{"formula": "amorphous Zr50Si31Ti19", "xc": "DFT-r2SCAN", "remark": "a learned potential made the glass", "c_v (harmonic, 500 K) [kJ/(kg K)]": 0.381, "c_v (harmonic, 600 K) [kJ/(kg K)]": 0.384}
{"formula": "amorphous Te-Sb (25 at.% Sb, balance Te)", "xc": "r2SCAN+rVV10", "remark": "a learned potential made the glass; its conductivities tend to be high", "amorphous limit of thermal conductivity (Cahill–Pohl) at 300 K [W/m·K]": 0.23, "Cahill-Pohl minimum thermal conductivity at high temperature [W/m·K]": 0.23, "longitudinal sound velocity [km s⁻¹]": 2.22, "shear wave speed [km s⁻¹]": 1.16}